an unsupported (001) nanosheet comprising 6 cationic layers of t-ZrO2 (P42/nmc) (indexing cell: 3.6 × 3.6 × 5.2 Å, surface substitution: O → 2 F, count on each face: 1 per 26 Å² cell) was studied in one-shot HSE06 on r2SCAN+rVV10 orbitals and geometries (remark: not checked against measurements), where its bulk energy of the parent phase with respect to monoclinic P21/c bulk equals 96.6 meV per cation.

Within HSE06, N occupying the oxygen site in amorphous 2:3:1 In-Ga-Zn oxide (O site, original bond lengths Ga–O 1.86 Å, Zn–O 2.05 Å, In–O 2.10 and 2.30 Å) (remark: a learned potential made the glass; not checked against measurements, and a related check on crystals missed; one site in one model) is found to have an incorporation energy of ½N2 into the O vacancy (initial charge 0, final charge -1, Fermi energy at the CBM, negative if exothermic) of 0.45 eV and an incorporation energy of ½N2 into the O vacancy (initial charge +2, final charge -1, Fermi energy at the CBM, negative if exothermic) of 1.11 eV.

Within r2SCAN+rVV10, the reaction Hf(OtBu)4 → Hf(OtBu)3* + OtBu* (Hf(OtBu)4 = tetrakis(tert-butoxo)hafnium) at a full inhibitor layer of butanal (bound by butanal → C4H7O* + ½ H2; 3.8 per nm²) on bare Ru(0001) (1.57 nm² cell) (remark: not checked against measurements; the inhibitors move aside, over an unknown barrier) is found to have an E_TS − E(separated reactants) of 2.03 eV, an activation barrier from the adsorbed state of 3.13 eV, an increase in TS energy caused by the inhibitor, relative to the uninhibited surface, each at its best site of 4.47 eV and a ΔE_rxn (separated reactants → adsorbed products) of 0.76 eV.

Within HSE06 ΔSCF on r2SCAN geometries, a Zn atom (neighbours O at 1.86, 2.06 and 2.08 Å; H at 1.59 Å; nearest metal In at 2.96 Å; 1.59 Å from the defect) at interstitial H (charge -1; as H on metal; nearest metals Zn at 1.6 Å, Zn at 1.7 Å, In at 3.3 Å, Zn at 3.4 Å and Zn at 3.4 Å) in amorphous InGaZnO4 of low density (5.24 g/cm³) (remark: not checked against measurements; a learned potential made the glass; usually not the lowest form at this charge; without the cell's charged background, about 0.2 eV higher per unit of positive charge) is found to have a ΔE_B(Zn 2p) with respect to the pristine-film Zn average of -0.05 eV.

CH3/NbSi2(10-12) adlayer system with Si termination (slab cell with a surface area of 1.53 nm²) was studied in optB88-vdW//rev-vdW-DF2 (remark: not checked against measurements), where its adsorption energy per adsorbate averaged over the adlayer, 0.7 per square nanometre, negative if bound equals -2.48 eV, its adsorption energy per adsorbate averaged over the adlayer, 2.6 per square nanometre, negative if bound equals -2.45 eV, its adsorption energy per adsorbate averaged over the adlayer, 3.9 per square nanometre, negative if bound equals -2.44 eV and its adsorption energy per adsorbate averaged over the adlayer, 5.2 per square nanometre, negative if bound equals -2.44 eV.

The reaction Al-O + NH3 → Al-NH2 + H-O of one molecule with one Al-O bond in amorphous Al2O3 (at one 1.82 Å bond picked as typical, with the attacked Al bonded to 5 O, and the leaving O to 3 Al at angles of 118° and 132° to the bond) was studied in r2SCAN+rVV10 (remark: barely checked against measurements; a learned potential made the glass; other bonds change too; probably about 0.2 eV too low, to judge by coupled cluster on molecules; the search is unsure in glasses with a metal; the attacked bond doesn't fully break), where its TS energy (relative to the isolated molecule and bare glass) equals 2.48 eV.

The reaction O-H* + Ru(dmbd)(CO)3 → O-Ru(CO)3(dmbd·H)* (Ru(dmbd)(CO)3 = tricarbonyl(2,3-dimethylbutadiene)ruthenium) at a full inhibitor layer of acetic acid (bound by AcOH + OH* → C2H3O2* + H2O; 3.4 per nm²) on amorphous SiO2 with 4.1 OH/nm² (in-plane cell area 1.45 nm²) was studied in r2SCAN+rVV10 (remark: one patch of a glass that a learned potential made; the slab has a lower form), where its q_B(reacting O, TS) from Bader charge analysis equals -1.46 e, its q_B(reacting H, TS) from Bader charge analysis equals 0.46 e, its q_B(reacting Ru, TS) from Bader charge analysis equals 1.05 e and its q_B(reacting C, TS) from Bader charge analysis equals -0.36 e.

Se replacing N (Se_N) in beta-Si3N4 (site: N, Wyckoff 2c (3-fold axis), charge state: +1) was studied in r2SCAN, where its smallest eigenvalue of the on-site force-constant matrix of Se equals 7.0 eV/Å², its intermediate principal on-site spring constant k_mid of selenium equals 30.5 eV/Å² and its on-site force constant of Se along the stiffest direction equals 30.5 eV/Å².

The band of the C-C stretch of CH bonded to two C (mixed with the bend of CH bonded to two C; the 3rd highest in wavenumber of 3 such; one mode per cell) at the reacting site after the step aniline → NHPh* + H* (aniline dissociates at a bond to H) on bare Cu(111) (0.9 nm² cell) was studied in PBEsol (remark: not checked against measurements; the product may have lower forms), where its surface-normal component of the infrared intensity per cell equals 0.4 km/mol.

the gas-phase reaction ZnCl2(NH3) → ZnCl2 + NH3 was studied in a collision-limit estimate on PBE0-D3(BJ) (remark: not checked against measurements), where its log10 of the upper-bound first-order rate constant (s⁻¹) in the high-pressure limit at 200 °C equals 5.9, its log10 of the upper-bound first-order rate constant (s⁻¹) in the high-pressure limit at 300 °C equals 7.6 and its log10 of the upper-bound first-order rate constant (s⁻¹) in the high-pressure limit at 400 °C equals 8.7.

Within r2SCAN+rVV10//rev-vdW-DF2, an adlayer of N(CH3)2 on Mo(110) (1.12 nm² cell) (remark: the surface itself rearranges; a forced packing, past saturation) is found to have a coverage-dependent average formation energy per adsorbate, θ = 7.1 nm⁻², relative to CH4, NH3 and H2 in the gas phase of 2.15 eV.

N at the asymmetric 35.4° grain boundary (1 -4 1)/(-11 -4 5) (Σ27) in L12 Al3Sc (lowest-energy structure located, 1.88 solutes per nm²) was studied in PBEsol (remark: not checked against measurements; the solute changed the boundary's structure; a lower structure may exist), where its mean E_seg per solute atom (vs. most stable site in bulk Al3Sc, negative = bound) equals -1.23 eV.

Within HSE06-D3(BJ)//r2SCAN+rVV10 with a ωB97M-V cluster correction, the etch step (*Si)SiCl3 + H2O(g) → *SiH + SiCl3(OH)(g) (H2O breaking the last Si-Si back bond) on H-Si(111) surface with each top Si atom singly terminated (A_cell = 1.15 nm²) (remark: r2SCAN+rVV10 missed its lab check on barriers) is found to have an activation energy from the adsorbed state of 1.92 eV, a relative TS energy (separated reactants = 0) of 1.74 eV, a transition-state energy relative to the adsorbed products of 2.66 eV and a largest forward energy span between any two states of the reaction profile, including desorption of 1.92 eV.

Within rev-vdW-DF2, an adlayer of 1,5-cyclooctadiene on the Pt(111) surface (1.69 nm² cell, cod: 1,5-cyclooctadiene) is found to have a Φ at 0.6 adsorbates per nm² of 5.01 eV, a mean net charge per adsorbate from Bader analysis, coverage 0.6 per nm² of 0.18 e, a Φ at 1.2 adsorbates per nm² of 4.42 eV, a mean net charge per adsorbate from Bader analysis, coverage 1.2 per nm² of 0.09 e, a Φ at 1.8 adsorbates per nm² of 4.02 eV and a mean net charge per adsorbate from Bader analysis, coverage 1.8 per nm² of 0.02 e.

A freestanding 0.67-nm-thick (110)-oriented thin film of W (Im-3m, #229) (3 atomic planes, ordered array of 7 F adatoms per nm² on the upper surface, at 300 K, current flow in the [001] direction) was studied in PBEsol + non-self-consistent spin-orbit coupling on rescaled r2SCAN geometries (remark: not checked against measurements), where its ballistic Landauer conductance per width equals 8.47 G₀/nm, its ballistic conductance per unit cross-sectional area equals 0.980 ×10¹⁵ S/m², its (G_bal/A)/(G_bal/A)_bulk equals 1.10, its σ/σ_bulk (same constant τ) equals 0.827 and its ballistic conductance relative to the clean film along the same crystal direction equals 0.747.

W on Ta's site in TaSi2 (P6222) was studied in PBEsol (remark: not checked against measurements), where its defect formation energy relative to the lowest-energy W site at the Ta-rich limit where a native defect becomes spontaneous equals 0.12 eV, its defect formation energy relative to the lowest-energy W site at the Si-rich limit where a native defect becomes spontaneous equals 0.00 eV and its relative formation energy of W (most stable site = 0) at chemical potentials midway between the two limits equals 0.00 eV.

an isolated pair of neutral Cu and In atoms (lowest electronic state found) was studied in scalar-relativistic r2SCAN, where its gap from the lowest to the next electron configuration found with the atoms 0.45 Å apart equals 0.13 eV, its gap from the lowest to the next electron configuration found with the atoms 0.8 Å apart equals 0.67 eV, its gap from the lowest to the next electron configuration found with the atoms 0.9 Å apart equals 0.43 eV, its gap from the lowest to the next electron configuration found with the atoms 1.1 Å apart equals 0.90 eV, its gap from the lowest to the next electron configuration found with the atoms 1.2 Å apart equals 0.19 eV and its gap from the lowest to the next electron configuration found with the atoms 1.3 Å apart equals 0.30 eV.

Within r2SCAN+rVV10, a Pca2_1 HfO2 (111) slab in vacuum (5 cation layers) (c-axis polarization, 45 Å² cell, 2 H2O added to each surface, 1 H⁺ relocated from the positively poled to the negatively poled surface) (remark: not checked against measurements) is found to have an ECoN in cation layer 1 (numbered from the positive face of the polarization) of 6.6, an ECoN in cation layer 2 (numbered from the positive face of the polarization) of 6.8, an ECoN in cation layer 3 (numbered from the positive face of the polarization) of 6.8, an ECoN in cation layer 4 (numbered from the positive face of the polarization) of 6.8 and an ECoN in cation layer 5 (numbered from the positive face of the polarization) of 6.5.

Within PBEsol on r2SCAN+rVV10 geometries, a shorted capacitor of tetragonal (P4mm) PbTiO3 (001) between Pt(001) electrodes (17 cation planes thick, ending in PbO, fcc Pt strained to fit the film, abrupt single-domain model, with La in place of all the outermost cations at its top interface, at the bottom electrode) (remark: the same calculation in r2SCAN+rVV10 missed its lab check; carriers spilled into the film in r2SCAN+rVV10, so barriers and fields reflect a pinned band edge, not the interface; a band edge is near the Fermi level in r2SCAN+rVV10, so carriers may spill into the film; includes any change in the interface's bonding) is found to have an electron barrier change ΔΦ_n upon polarization switching (away from the electrode minus toward it) of 0.16 eV.

The etch step HF(g) → F (on 1 Mo) + H (on 2 Mo) (HF splitting its H-F bond, starting over Mo and S) on monolayer MoS2, with one top S in 16 missing (A_cell = 1.40 nm²) was studied in RPBE//r2SCAN+rVV10 (remark: not checked against measurements), where its pre-reaction adsorption energy (negative = favorable) equals 0.03 eV and its reaction energy from separated reactants to product equals 0.61 eV.

Within optB88-vdW//PBE0-D3(BJ), the gas-phase reaction CH2CHCHCH2 → CH2CCCH2 + H2 (remark: not checked against measurements) is found to have a reaction enthalpy at 298 K of 179.6 kJ mol⁻¹.

polar orthorhombic (Pca21) Hf0.5Zr0.5O2 with Ti on 6.25% of the cation sites (in-plane lattice fixed to the polar phase's (111) plane at 0% biaxial strain, most stable orientation of this phase, one Hf15Zr15Ti2O64 special quasirandom structure) was studied in r2SCAN+rVV10 (remark: not checked against measurements), where its shortest lattice parameter of the pseudocubic cell equals 5.018 Å, its intermediate edge length of the pseudocubic cell equals 5.047 Å and its pseudocubic long-axis length equals 5.244 Å.

Within B2GP-PLYP-D3(BJ)//ωB97X-D3(BJ), the gas-phase dissociative electron attachment e⁻ + WCp(NO) → W(NO)⁻ + Cp (remark: not checked against measurements; a ground state's spin is unsure) is found to have a minimum energy thermochemically required for the reaction at 0 K of 2.74 eV.

Cr replacing Al (Cr_Al) in B2 NiAl (Pm-3m, #221) was studied in r2SCAN (remark: not checked against measurements), where its relaxation volume equals 1.4 Å3, its solute local moment equals 3.0 μ_B, its change in total magnetic moment due to the defect equals 3.8 μ_B, its slope of the defect formation energy versus biaxial strain in the (001) plane (tensile positive) equals -11 meV/% and its ∂E_form/∂ε for [100] uniaxial loading with free lateral relaxation, tensile strain positive equals -3 meV/%.

the first transition state in the aqueous cleavage of the Ge-Ge bond of GeH2(OH)-GeH3 (a cluster model of germanium) by HF (3 further explicit waters, etchant at 1 mol/L, associative path; at this point: Ge-F forms and 4 H transfers) was studied in ωB97M-V/SMD//B3LYP-D4, where its Wiberg bond order between the central Ge and the leaving Ge equals 0.96, its central Ge atomic charge (IAO) equals 0.70 e, its intrinsic atomic orbital (IAO) charge of the departing germanium equals 0.24 e and its Wiberg index for the partially formed Ge-F bond equals 0.26.

Within ωB97M-V//ωB97X-D3(BJ), the vapor-phase conversion of Al(CH3)2Cl and SiCl4 into Al(CH3)Cl2 and SiCl3CH3 by exchange of ligands (remark: not checked against measurements) is found to have an activation enthalpy at 298 K relative to the separated reactants on the singlet surface of 86.2 kJ mol⁻¹.

Within CCSD(T)//ωB97X-D3(BJ), the gas-phase dissociative ionization e⁻ + Ga(OH) → Ga⁺ + OH + 2 e⁻ (remark: not checked against measurements) is found to have a minimum energy thermochemically required for the reaction at 0 K of 10.68 eV.

K replacing Ga (K_Ga) in GaN (direction-averaged, q = -2, n_def = 1e20 cm⁻³, carrier-phonon scattering not included) was studied in PBEsol (partly with r2SCAN force constants) + T-matrix and Boltzmann transport (remark: the same calculation in r2SCAN missed its lab check on dopants that give free carriers; the defect's scattering is probably a little low), where its LTC at 300 K with the defect modelled solely by changes in interatomic force constants equals 84.0 W/m·K.

SiH3SiH2SiH2/NiSi2(111) (Si-terminated) was studied in optB88-vdW//rev-vdW-DF2 (remark: the same calculation in rev-vdW-DF2 missed its lab check; some starts fell apart, so it may be short-lived), where its formation energy with SiH4(g) and H2(g) as reference states equals -0.84 eV.

The reaction ZrH3* + F* → Zr vacancy + ZrH3F(g) at a top Zr atom (originally bonded to already come out onto the surface, 6.4 Å from its site, and has 6 F) on fluorine-terminated m-ZrO2(-111) with a F surface density of 18.0 nm⁻² (after surface restructuring, in a cell of 1.33 nm²) was studied in rev-vdW-DF2//r2SCAN+rVV10 (remark: not checked against measurements; includes a rearrangement of the surface; the surface has many rebuilt forms, and lower ones may exist; the surface is metastable, as it has a lower form), where its energy required for desorption of the etch product equals 3.36 eV.

Within r2SCAN ΔSCF on r2SCAN+rVV10 geometries, a surface O atom (bonded to H and Ti; accepting an H bond from O, donating an H bond to O; 0.1 Å below the surface's top heavy atom; O-Ti 1.84 Å; one of 3 alike) of anatase TiO2(001) hydroxylated to 4.7 terminal OH groups/nm² (remark: the real surface's full reconstruction is left out) is found to have an O 1s binding energy (referenced to the vacuum level, calibrated to one measured line) of 536.97 eV, a XPS chemical shift of O 1s from the substrate component of 1.32 eV, an initial-state O 1s chemical shift referenced to the substrate signal of 0.05 eV and a core-hole screening contribution to the O 1s BE shift relative to the substrate signal of 1.27 eV.

SiCl2_ads → SiCl_ads + Cl_ads on silicon-terminated CoSi2(111) was studied in optB88-vdW//rev-vdW-DF2 (remark: the same calculation in rev-vdW-DF2 missed its lab check), where its activation energy from the adsorbed reactant equals 0.73 eV and its E_TS − E(gas-phase reactant) equals -1.46 eV.